DFT results

We ran DFT (r2SCAN) on tetragonal Al5P2As2Sb in I-4m2 and found that its ΘD (elastic) is 420.7 K.

We ran DFT-PBEsol on trigonal yttrium oxytelluride in P-3m1 (remark: doubtful) and found that its static k value is 15.

When orthorhombic HgZnLaMg2 in Cmcm is calculated with optB86b-vdW (remark: doubtful: it includes the strain energy of another functional's geometry), the mixing energy relative to Mg2LaZn2 and Mg2LaHg2 in the I4/mmm structure is -1.703 meV/atom.

When trigonal discandium carbide in P-3m1 (-1% biaxial strain in the (0001) plane) is calculated with r²SCAN+D3(BJ)-ATM, the atomic volume is 17 Å3/atom.

We ran DFT (r2SCAN) on trigonal Co2ZrLaSi2 in P-3m1 (-2% biaxial strain in the (0001) plane) and found that its atomic volume is 17 Å3/atom.

We ran MS-B86bl on WPd6Zn in P4/mmm and found that its mean density of states in a window of roughly ±0.2 eV centred on EF is 0.340 states/eV per atom.

When cubic calcium hexafluorozirconate (+2.4% biaxial strain in the (001) plane) is calculated with rMS-RPBEl, the strain-induced change in total energy is 7.926 meV/atom and the mean in-plane normal stress in the tension-positive convention is 2.750 GPa.

When tetragonal ZrSc4O4 in I4/m (on the lattice of Sc4ZrN4) is calculated with DFT-PBEsol, the mean density of states in a window of roughly ±0.2 eV centred on EF is 0.499 states/eV per atom.

Experiment gives unstrained BeO (P63mc) a thermal conductivity of 260 W/(m K) (ceramic, 293 K) and a thermal conductivity of 272 W/(m K) (ceramic, 300 K, 2% porosity). Experiment gives unstrained BeO (bromellite, P63mc) a thermal conductivity of 370 W/(m K) (in the basal plane). We ran PET-OMAD-S (machine-learned potential) on wurtzite BeO in P63mc (+3.6% shear strain between [0001] and [1-100]) and found that its lattice thermal conductivity (κxx + κyy + κzz)/3 at 300 K is 318.8 W m-1 K-1, its lattice thermal conductivity κ⊥ (normal to c) at 300 K is 320.0 W m-1 K-1, its c-axis phonon thermal conductivity κph at T = 300 K is 316.5 W m-1 K-1 and its orientation-averaged phonon thermal conductivity at 300 K for isotopically pure material is 324.9 W m-1 K-1.

We ran DFT-PBEsol on Fr2Mn2BrCl5 in Amm2 (+2.4% uniaxial strain along [100], other dimensions held) (remark: not the ground state) and found that its net spin moment is 1.0 μ_B/atom.

When tetragonal Ag2YSi2 in I4/mmm is calculated with PBEsol+SOC, the calculated energy gap is 0.0 eV.

We ran PET-OMat-S+D3(BJ) (machine-learned potential) on hexagonal CaBa7O8 in P-6m2 (remark: doubtful: the cell and its end members may not have kept one structure) and found that its mixing energy relative to BaO and CaO in the P63/mmc structure is 49.83 meV/atom.

We ran MACE-MPA-0 (machine-learned potential) on Zr2Ag3Ge in Pmm2 and found that its frequency of the lowest Γ-point optical mode (negative values denote imaginary frequencies) is 33.26 cm-1.

We ran DFT (r2SCAN) on monoclinic Pt2Ti2S6TeSe in Cm (on the lattice of Sn2Pt2S6TeSe) and found that its calculated energy gap is 0.3 eV.

When ClF in P21/c is calculated with DFT (LDA), the atomic volume is 16 Å3/atom.

When orthorhombic AlZn2Ni3 in Cmmm is calculated with DFT (LDA), the calculated energy gap is 0.0 eV.

We ran SCAN+rVV10 on orthorhombic Al2TlIn2Sb5 in Imm2 and found that its calculated energy gap is 0.0 eV.

We ran r²SCAN+D3(BJ) on tetragonal tantalum tetrafluoride in I4/mmm (-3% biaxial strain in the (001) plane, other dimensions held) and found that its calculated energy gap is 0.0 eV.

When Al2AsBi in R3m is calculated with DFT (r2SCAN), the calculated energy gap is 0.2 eV.

We ran DFT (LDA) on tetragonal lead(IV) sulfide in I4/mcm and found that its E_f is -0.5 eV per atom.

When orthorhombic W3V2C5 in Amm2 is calculated with hybrid DFT (HSE06) (remark: doubtful: it includes the strain energy of another functional's geometry), the E_f is -0.1 eV per atom.

When orthorhombic VTi3Zr2O2 in Imm2 (-3.6% uniaxial strain along [010]) is calculated with DFT-PBEsol, the mean density of states in a window of roughly ±0.2 eV centred on EF is 0.638 states/eV per atom, the strain-induced change in total energy is 14.14 meV/atom and the uniaxial stress (tension positive) is -9.080 GPa.

When Mg3GeTe4 in I-42m is calculated with SevenNet-0 (machine-learned potential), the elastic stiffness coefficient c44 is 8.70 GPa and the VRH Poisson's ratio is 0.401.

We ran DFT-PBEsol on tetragonal sodium bismuth fluoride in P4/mmm and found that its shear modulus (VRH average) is 27.27 GPa, its isotropic Young's modulus in the Voigt–Reuss–Hill (VRH) scheme is 71.52 GPa, its elastic stiffness coefficient c11 is 134.9 GPa, its elastic stiffness coefficient c12 is 55.16 GPa and its elastic stiffness coefficient c13 is 29.36 GPa.

When tetragonal HfCaSb in P4/nmm is calculated with r²SCAN+SOC, the mean density of states in a window of roughly ±0.2 eV centred on EF is 0.322 states/eV per atom.

When tetragonal Sc3LuS4F4 in I4mm is calculated with hybrid DFT (HSE06), the atomic volume is 14 Å3/atom.

We ran HISS+SOC on Ca2PtAuP2 in P-6m2 (+4.5% biaxial strain in the (001) plane, other dimensions held) and found that its mean density of states in a window of roughly ±0.2 eV centred on EF is 0.160 states/eV per atom, its strain-induced change in total energy is 45.08 meV/atom and its mean in-plane normal stress in the tension-positive convention is 7.178 GPa.

When rhombohedral Zn4Mg3S5Se2 in R3m (+1.2% shear strain between [0001] and [11-20]) is calculated with LMBJ, the calculated minimum vertical band gap is 3.385 eV.

Measurements on MgS (Fm-3m) find a refractive index of 2.268 (at 589 nm, 298 K). Measurements on MgS (rock salt, Fm-3m) find an electronic permittivity of 5.1. We ran DFT (r2SCAN) on B3 magnesium sulfide and found that its average high-frequency dielectric constant is 3.761, its static refractive index n(0) averaged over directions is 1.939 and its optical birefringence (extraordinary minus ordinary) is 0.000.

When hexagonal DyCsS2 in P6_3/mmc is calculated with DFT (r2SCAN), the net spin moment is 1.2 μ_B/atom.

When rhombohedral Zn3Ba3SbAs2H3 in R3 is calculated with PET-OMAD-S (machine-learned potential), the shear modulus (VRH average) is 30.68 GPa, the isotropic Young's modulus in the Voigt–Reuss–Hill (VRH) scheme is 75.54 GPa, the elastic stiffness coefficient c11 is 105.5 GPa, the elastic stiffness coefficient c12 is 31.12 GPa, the elastic stiffness coefficient c13 is 26.57 GPa and the elastic stiffness coefficient c33 is 59.27 GPa.

We ran DFT (r2SCAN) on cubic PtRuP in F-43m and found that its mean density of states in a window of roughly ±0.2 eV centred on EF is 0.328 states/eV per atom, its Fermi velocity averaged over the Fermi surface is 8.850 10⁵ m/s, its direction-averaged Drude plasma frequency is 6.971 eV and its bulk resistivity × MFP, directional mean is 9.364 10⁻¹⁶ Ω m².